Within the study of doping limits (r²SCAN+rVV10, against HSE06's band edges), rhombohedral HoNaTe2 (R-3m) is found to have a depth of the n-type pinning level below the bottom of the conduction band of -0.567 eV and a p-type pinning energy relative to the VBM of -0.13 eV. Within the study of doping limits (r²SCAN+rVV10, against HSE06's band edges), triclinic In2SiS3 (P-1) is found to have a depth of the n-type pinning level below the bottom of the conduction band of 1.05 eV. kyawthuite (bismuth antimonate) was studied in the study of doping limits (r²SCAN, against HSE06's band edges), where its depth of the n-type pinning level below the bottom of the conduction band equals 0.14 eV and its p-type pinning energy relative to the VBM equals 1.18 eV. orthorhombic bismuth oxysulphide (Pnnm) was studied in the study of doping limits (r²SCAN, against HSE06's band edges), where its depth of the n-type pinning level below the bottom of the conduction band equals -0.37 eV and its p-type pinning energy relative to the VBM equals 0.85 eV. zinc-blende ZnS (F-43m) was studied in the study of doping limits (r²SCAN+rVV10, against HSE06's band edges), where its depth of the n-type pinning level below the bottom of the conduction band equals 0.19 eV, its p-type pinning energy relative to the VBM equals -0.41 eV and its min(n-type doping limit below CBM, p-type doping limit above VBM) equals -0.41 eV. Within the study of doping limits (r²SCAN, against HSE06's band edges), rhombohedral InZn2SbO6 (R3) is found to have a depth of the n-type pinning level below the bottom of the conduction band of -0.32 eV and a p-type pinning energy relative to the VBM of 1.98 eV. Within the study of doping limits (r²SCAN, against HSE06's band edges), In2GeSe (I-42d) is found to have a depth of the n-type pinning level below the bottom of the conduction band of -0.76 eV, a p-type pinning energy relative to the VBM of 0.38 eV and a larger of the n-type and p-type doping limits of 0.38 eV. Within the study of doping limits (r²SCAN, against HSE06's band edges), monoclinic BiSrO3 is found to have a depth of the n-type pinning level below the bottom of the conduction band of 0.54 eV and a p-type pinning energy relative to the VBM of 0.21 eV. rhombohedral tetraaluminium tricarbide was studied in the study of doping limits (r²SCAN, against HSE06's band edges), where its depth of the n-type pinning level below the bottom of the conduction band equals -0.15 eV, its p-type pinning energy relative to the VBM equals 0.10 eV and its larger of the n-type and p-type doping limits equals 0.10 eV. Within the study of doping limits (r²SCAN, against HSE06's band edges), Sr3Ga2O6 (I4/mmm) is found to have a depth of the n-type pinning level below the bottom of the conduction band of -0.08 eV and a p-type pinning energy relative to the VBM of 0.84 eV. tetragonal Al2CuLiTe4 (I-4) was studied in the study of doping limits (r²SCAN+rVV10, against HSE06's band edges), where its depth of the n-type pinning level below the bottom of the conduction band equals 1.44 eV and its p-type pinning energy relative to the VBM equals 0.06 eV. Within the study of doping limits (r²SCAN, against HSE06's band edges), tetragonal Be2BaN2 (I4/mcm) is found to have a depth of the n-type pinning level below the bottom of the conduction band of -1.22 eV. Within the study of doping limits (r²SCAN+rVV10, against HSE06's band edges), triclinic thallium cyanamide (P-1) is found to have a depth of the n-type pinning level below the bottom of the conduction band of 0.40 eV, a p-type pinning energy relative to the VBM of 0.34 eV and a larger of the n-type and p-type doping limits of 0.40 eV. CdZn4Te5 (P3m1) was studied in the study of doping limits (r²SCAN, against HSE06's band edges), where its depth of the n-type pinning level below the bottom of the conduction band equals 0.29 eV. erniggliite (SnTl2As2S6) was studied in the study of doping limits (r²SCAN+rVV10, against HSE06's band edges), where its depth of the n-type pinning level below the bottom of the conduction band equals -0.27 eV. rhombohedral InZnAsSe (R3m) was studied in the study of doping limits (r²SCAN+rVV10, against HSE06's band edges), where its depth of the n-type pinning level below the bottom of the conduction band equals -0.041 eV.